* Rh7Ga in Fm-3m: RPA@r2SCAN ΔEf -0.2 eV atom⁻¹